We ran r2SCAN meta-GGA on a Ga atom (bonded to 4 O; 3.77 Å from the defect) at interstitial H (charge -1; as a hydroxyl; nearest metals Ga at 2.4 Å, Ga at 2.4 Å, Ga at 2.5 Å, Ga at 3.0 Å and Ga at 3.2 Å) in amorphous Ga2O3 (remark: such values missed their lab check; a learned potential made the glass; metals trap two of the electrons; the sign means little, as η is near 1) and found that its quadrupole coupling C_Q of ⁷¹Ga is -9.4 MHz and its field-gradient asymmetry η is 0.99.

When a Ga atom (bonded to 5 O; 2.67 Å from the defect) at interstitial H (charge -1; as a hydroxyl; nearest metals Ga at 2.6 Å, Ga at 2.7 Å, In at 2.9 Å, Ga at 3.0 Å and Ga at 3.4 Å) in amorphous InGaZnO4 is calculated with HSE06 on r2SCAN geometries (remark: such values missed their lab check; a learned potential made the glass; metals trap two of the electrons, and in HSE06 such forms are almost never as stable as charge +1; includes a lasting rearrangement of the glass; the sign means little, as η is near 1), the quadrupole coupling C_Q of ⁷¹Ga is -23.1 MHz.

When a Ga atom (bonded to 4 O; 3.65 Å from the defect) at an O vacancy holding two H (charge 0; as two H on metals; the missing O was bonded to 1 Ga and 3 Zn; nearest metals Ga at 1.6 Å, Zn at 2.1 Å, Zn at 2.2 Å, Zn at 2.7 Å and Zn at 3.4 Å) in amorphous 1:3:6 indium-gallium-zinc oxide is calculated with r2SCAN meta-GGA (remark: such values missed their lab check; a learned potential made the glass; the sign means little, as η is near 1), the quadrupole coupling C_Q of ⁷¹Ga is -19.8 MHz and the field-gradient asymmetry η is 0.99.

When a Ga atom (bonded to 4 O; 3.41 Å from the defect) (the lower in coupling of 2 such) at an O vacancy with two H 4.0 and 5.8 Å away (charge +2; as one H on metal and a hydroxyl; the missing O was bonded to 3 Ga; the metals nearest to the vacant site are Ga at 2.1 Å, Ga at 2.2 Å, Ga at 2.6 Å, Ga at 2.8 Å and Ga at 3.0 Å) in amorphous In-Ga oxide (In:Ga = 1:5) is calculated with HSE06 on r2SCAN geometries (remark: such values missed their lab check; a learned potential made the glass; includes a lasting rearrangement of the glass), the quadrupole coupling C_Q of ⁷¹Ga is -24.5 MHz.

We ran r2SCAN meta-GGA on a Ga atom (bonded to 5 O; 2.82 Å from the defect) at an O vacancy with one H 2.7 Å away (charge -1; as H on metal; the missing O was bonded to 2 In and 2 Zn; the metals nearest to the vacant site are In at 1.7 Å, Zn at 1.9 Å, In at 2.0 Å, Zn at 2.7 Å and Ga at 3.6 Å) in amorphous 5:1:6 indium-gallium-zinc oxide (remark: such values missed their lab check; a learned potential made the glass; it may ionize in a larger cell; metals trap two of the electrons, and in HSE06 such forms are almost never as stable as charge +1) and found that its quadrupole coupling C_Q of ⁷¹Ga is 10.7 MHz and its field-gradient asymmetry η is 0.41.

We ran LAK on r2SCAN geometries on a Ga atom (bonded to 4 O; 3.54 Å from the defect) at an O vacancy with one H 3.7 Å away (charge +1; as H on metal; the missing O was bonded to 3 In and 2 Zn; the metals nearest to the vacant site are Zn at 2.2 Å, In at 2.2 Å, In at 2.3 Å, In at 2.5 Å and Zn at 2.5 Å) in amorphous 2:1:3 indium-gallium-zinc oxide (remark: such values missed their lab check; a learned potential made the glass) and found that its quadrupole coupling C_Q of ⁷¹Ga is -18.6 MHz.

When a Ga atom (bonded to 4 O; 3.26 Å from the defect) at an O vacancy (charge 0; the missing O was bonded to 1 In, 1 Ga and 1 Zn; nearest metals Ga at 1.6 Å, Zn at 1.8 Å, In at 2.5 Å, Zn at 3.2 Å and Ga at 3.3 Å) in amorphous 1:2:1 indium-gallium-zinc oxide is calculated with LAK on r2SCAN geometries (remark: such values missed their lab check; a learned potential made the glass), the quadrupole coupling C_Q of ⁷¹Ga is -8.6 MHz.

We ran r2SCAN meta-GGA on a Ga atom (bonded to 4 O; 2.46 Å from the defect) at interstitial H (charge +1; as a hydroxyl; nearest metals Zn at 2.4 Å, Ga at 2.5 Å, Zn at 2.6 Å, Ga at 2.6 Å and Zn at 2.8 Å) in amorphous Ga-Zn-O with Ga:Zn = 1:5 (remark: such values missed their lab check; a learned potential made the glass) and found that its quadrupole coupling C_Q of ⁷¹Ga is 15.1 MHz and its field-gradient asymmetry η is 0.79.

We ran HSE06 on r2SCAN geometries on a Ga atom (bonded to 4 O; 3.79 Å from the defect) at interstitial H (charge -1; as H on metal; nearest metals In at 1.8 Å, In at 3.0 Å, Ga at 3.1 Å, Ga at 3.2 Å and Ga at 3.2 Å) in amorphous In-Ga-Zn oxide (In:Ga:Zn = 1:4:1) (remark: such values missed their lab check; a learned potential made the glass; usually not the lowest form at this charge; includes a lasting rearrangement of the glass; the sign means little, as η is near 1) and found that its quadrupole coupling C_Q of ⁷¹Ga is -20.0 MHz.

When a Ga atom (bonded to 5 O; 3.54 Å from the defect) at an O vacancy (charge +2; the missing O was bonded to 1 Ga and 2 Zn; nearest metals Zn at 1.8 Å, Ga at 1.9 Å, Zn at 2.2 Å, Ga at 3.1 Å and Zn at 3.4 Å) in amorphous Ga-Zn-O with Ga:Zn = 1:2 is calculated with LAK on r2SCAN geometries (remark: such values missed their lab check; a learned potential made the glass; includes a lasting rearrangement of the glass; the sign means little, as η is near 1), the quadrupole coupling C_Q of ⁷¹Ga is 8.3 MHz.

We ran LAK on r2SCAN geometries on a Ga atom (bonded to 4 O; 3.62 Å from the defect) at an O vacancy holding two H (charge 0; as two H on metals; the missing O was bonded to 2 Ga; nearest metals Ga at 1.7 Å, Ga at 1.9 Å, Ga at 2.6 Å, In at 3.4 Å and In at 3.5 Å) in amorphous In-Ga-O with In:Ga = 1:2 (remark: such values missed their lab check; a learned potential made the glass; includes a lasting rearrangement of the glass) and found that its quadrupole coupling C_Q of ⁷¹Ga is 19.8 MHz.

When a Ga atom (bonded to 4 O; 3.42 Å from the defect) at an O vacancy holding two H (charge +2; as one H on metal and a hydroxyl; the missing O was bonded to 2 Ga and 2 Zn; nearest metals Zn at 1.5 Å, Ga at 1.9 Å, Zn at 2.2 Å, Ga at 2.3 Å and Ga at 3.3 Å) in amorphous 1:3:2 indium-gallium-zinc oxide is calculated with r2SCAN meta-GGA (remark: such values missed their lab check; a learned potential made the glass), the quadrupole coupling C_Q of ⁷¹Ga is 14.4 MHz and the field-gradient asymmetry η is 0.25.